First-principles data

| crystal | case | functional | remark | shift of the vacuum level from the unmodified surface (against the potential deep in the slab) [eV] |
|---|---|---|---|---|
| initially clean m-HfO₂(1̄11) after O → 2 F exchange at 6.9 O sites per nm² | cell area 1.31 nm² | RPBE//r2SCAN+rVV10 | - | 2.50 |
| initially clean Si(100)-p(2×2) with buckled dimers after adsorption of 6.8 H atoms per nm² | cell area 1.18 nm² | HSE06//r2SCAN+rVV10 | r2SCAN+rVV10 missed its lab check on level shifts | -0.39 |